| Formula | Case | Functional | Remark | Result |
|---|---|---|---|---|
| substitutional P at a top-layer Co site of the Co/Si-terminated CoSi2(110) surface | - | BEEF-vdW on rescaled rev-vdW-DF2 geometries | the same calculation in rev-vdW-DF2 missed its lab check on pure metals | substitution energy (P taken from gaseous PH3 minus 3/2 H2, Co returned to ferromagnetic solid Co) 0.08 eV; segregation energy (from the like site 3.8 Å deep, negative if this site is favored) -1.38 eV |
| thermal ALD of NbSi2 on Si-terminated NbSi2(10-12) from NbCp(CO)4, then SiH3Cl | doses: 10 Pa for 2 s then 100 Pa for 10 s, with 5 s purges | a mean-field microkinetic model on r2SCAN+rVV10//rev-vdW-DF2 (worse than guessing on published processes) | this model missed its lab check; the model has no sink for the precursor's carbon, so any that stays limits growth; saturation is unsure, as dense layers rebuild the surface; no growth of NbSi2, with solid SiC favoured; that may be false, as this functional puts deposition too far uphill; not yet steady | net Nb growth per cycle (100 °C) 0.00 atoms/nm²; net Si growth per cycle (100 °C) 0.00 atoms/nm² |
| H_i defect in amorphous Ga-Zn oxide, cation ratio Ga:Zn = 1:1 | model 2 (162 atoms/cell), Fermi level at EC, reservoir ½H2 | HSE06 | a learned potential made the glass; not checked against measurements; corrected for the glass's own relaxation | formation energy at the most stable site (charge +1) -0.41 eV |
| a free-standing (100) film of 6 cation layers cut from antipolar orthorhombic (Pbca) Hf0.5Zr0.5O2 | indexed on a 10.0 × 5.2 × 5.1 Å cell, Hf and Zr in alternate planes, at -3% biaxial strain, bare | r2SCAN+rVV10 | not checked against measurements; it may have no barrier to the lower form; only metastable | mean cation Bader charge in cation layer 1 (counted from the surface, mean of both faces) 2.59 e; mean cation Bader charge in cation layer 2 (counted from the surface, mean of both faces) 2.65 e; mean cation Bader charge in cation layer 3 (counted from the surface, mean of both faces) 2.66 e |